DFT results

Si(100)-(2×1) with 0.5 ML OH and 0.5 ML H (one of each on every dimer, OH all on one side of the row), band of the antisymmetric deformation of CH3 bonded to N (the higher in wavenumber of 2 such; 3 modes per cell) at the reacting site after the step O-H* + Hf(NEtMe)4 → O-Hf(NEtMe)3* + HNEtMe, cell area 1.2 nm² | r2SCAN+rVV10 (remark: the product may have lower forms) | intensity-weighted band center in the harmonic approximation 1501 cm⁻¹ | harmonic frequency ω of the deuterated analog (D for H) 1083 cm⁻¹
α-cristobalite SiO2(101) with 4.9 single silanols per nm², loss peak (mostly the O-H stretch of hydrogen-bonded OH bonded to Si; the lower in wavenumber of 2 such) in the infrared difference spectrum (after less before, reacting groups only, field normal to the surface, 20 cm-1 line width) of the step Hf-O-H* + SiCl4 → Hf-O-SiCl3* + HCl (earlier: HfCl4 binds at O-H and loses Cl as HCl, then H2O replaces the grafted group's Cl with OH, releasing HCl (three times)), 1.6 nm² cell | r2SCAN+rVV10 (remark: such values missed their lab check in r2SCAN+rVV10; the product may have lower forms) | band position (harmonic approximation) 3331 cm⁻¹
gaseous Cr(OH)⁺, quintet, cation of: hydroxochromium | ωB97X-D3(BJ) | harmonic vibrational frequency of mode 1 of 3 (ascending order) 614 cm⁻¹ | harmonic vibrational frequency of mode 2 of 3 (ascending order) 812 cm⁻¹ | harmonic vibrational frequency of mode 3 of 3 (ascending order) 3866 cm⁻¹
hydroxylated monoclinic HfO2(-111), with 2.3 terminal OH and 2.3 bridging OH per nm², band of the Zn-O stretch of O bonded to two Hf and Zn (mixed with the motion of the slab's own bonds; 2 modes per cell) at the reacting site after the step O-H* + ZnEt2 → O-ZnEt* + C2H6, 1.3 nm² cell | r2SCAN+rVV10 (remark: such values missed their lab check in r2SCAN+rVV10; the product may have lower forms; less sure, as it couples to atoms that were held) | intensity-weighted band center in the harmonic approximation 681 cm⁻¹ | harmonic frequency ω of the deuterated analog (D for H) 682 cm⁻¹
hydroxylated α-Al₂O₃(0001) slab bearing 15.3 bridging OH per square nanometer of surface, band of the O-H stretch of OH bonded to two Al (mixed with the O-H stretch of weakly hydrogen-bonded OH bonded to two Al; one mode per cell) at the reacting site after the step O-H* + SiH2Cl2 → O-SiH2Cl* + HCl, cell area 1.4 nm² | r2SCAN+rVV10 (remark: such values missed their lab check in r2SCAN+rVV10; the product may have lower forms) | band position (harmonic approximation) 3791 cm⁻¹ | harmonic frequency ω of the deuterated analog (D for H) 2760 cm⁻¹
bixbyite diindium trioxide, Al_In–Hᵢ, charge +1, C1 symmetry, local vibrational mode: the highest of 4, mainly a stretch of O-H | PBEsol at r2SCAN's lattice (remark: rough, as the stretch pulls hard on its neighbours) | harmonic wavenumber ν̃ 3185 cm⁻¹
4H-carborundum in #186, N_C–Nᵢ, 4H polytype, charge 0, Cs symmetry, local vibrational mode: the 3rd highest of 5 | PBEsol at r2SCAN's lattice | harmonic wavenumber ν̃ 995 cm⁻¹
gaseous PF3, name: phosphorus trifluoride | ωB97X-D3(BJ) | harmonic vibrational frequency of mode 1 of 6 (ascending order) 342 cm⁻¹ | harmonic vibrational frequency of mode 2 of 6 (ascending order) 344 cm⁻¹ | harmonic vibrational frequency of mode 3 of 6 (ascending order) 482 cm⁻¹ | harmonic vibrational frequency of mode 4 of 6 (ascending order) 866 cm⁻¹ | harmonic vibrational frequency of mode 5 of 6 (ascending order) 866 cm⁻¹ | harmonic vibrational frequency of mode 6 of 6 (ascending order) 902 cm⁻¹
gaseous CBr3, name: tribromomethyl radical | ωB97X-D3(BJ) | harmonic vibrational frequency of mode 1 of 6 (ascending order) 163 cm⁻¹ | harmonic vibrational frequency of mode 2 of 6 (ascending order) 163 cm⁻¹ | harmonic vibrational frequency of mode 3 of 6 (ascending order) 214 cm⁻¹ | harmonic vibrational frequency of mode 4 of 6 (ascending order) 323 cm⁻¹ | harmonic vibrational frequency of mode 5 of 6 (ascending order) 845 cm⁻¹ | harmonic vibrational frequency of mode 6 of 6 (ascending order) 846 cm⁻¹
gaseous GeClBr, name: bromochlorogermylene | ωB97X-D3(BJ) | harmonic vibrational frequency of mode 1 of 3 (ascending order) 137 cm⁻¹ | harmonic vibrational frequency of mode 2 of 3 (ascending order) 304 cm⁻¹ | harmonic vibrational frequency of mode 3 of 3 (ascending order) 412 cm⁻¹
gaseous LaOCl⁺, doublet, cation of: chlorooxolanthanum | ωB97X-D3(BJ) | harmonic vibrational frequency of mode 1 of 3 (ascending order) 86 cm⁻¹ | harmonic vibrational frequency of mode 2 of 3 (ascending order) 399 cm⁻¹ | harmonic vibrational frequency of mode 3 of 3 (ascending order) 562 cm⁻¹
beta-trisilicon tetranitride, Siᵢ, charge +3, Cs symmetry, local vibrational mode: the 2nd highest of 2 found about its light atoms, mostly of atoms other than the defect's Si, in a phonon gap | HSE06 at r2SCAN's lattice (remark: its lab check passed, but had no case like this; further local modes may be missing; may lie within the host's longitudinal optical band) | harmonic wavenumber ν̃ 766 cm⁻¹
pristine Ru(0001), band of the rock of CH3 bonded to N (the 3rd highest in wavenumber of 3 such; 2 modes per cell) at the reacting site before the step NMe2* + H* → HNMe2 (earlier: HNMe2 dissociates at a bond to H), cell area 1.0 nm² | PBEsol (remark: such values missed their lab check in r2SCAN+rVV10) | intensity-weighted band center in the harmonic approximation 1013 cm⁻¹
Ge(100)-(2×1), with one OH and one H on each dimer, and every OH on the same side of the row, band of the Ge-O stretch of OH bonded to Ge (2 modes per cell) at the reacting site after the step O-H* + SiMe3(NMe2) → O-SiMe3* + HNMe2, 1.3 nm² cell | rev-vdW-DF2 (remark: the product may have lower forms) | intensity-weighted band center in the harmonic approximation 621 cm⁻¹
rutile tin(IV) oxide, Hᵢ, charge +1, Cs symmetry, local vibrational mode: the 2nd highest of 3, a bend or wag of H across its bond to O | PBEsol at r2SCAN's lattice | harmonic wavenumber ν̃ 1166 cm⁻¹
hydroxyl-covered monoclinic ZrO₂(1̄11) with 4.5 bridged OH groups per nm², band of the O-H stretch of weakly hydrogen-bonded OH bonded to two Zr (one mode per cell) at the reacting site after the step O-H* + HfCl4 → O-HfCl3* + HCl, cell area 1.3 nm² | r2SCAN+rVV10 (remark: such values missed their lab check in r2SCAN+rVV10; the product may have lower forms) | band position (harmonic approximation) 3669 cm⁻¹ | harmonic frequency ω of the deuterated analog (D for H) 2671 cm⁻¹